Task: estimate the DFT-LDA result for monoclinic Cs2BeO2 (space group C2/m).
Answer: mean electronic relative permittivity 3.177 and long-wavelength refractive index (mean over directions) 1.782

Task: estimate the AM05 result for rhombohedral ZnSnO3 (space group R32).
Answer: mean electronic relative permittivity 4.585 and long-wavelength refractive index (mean over directions) 2.141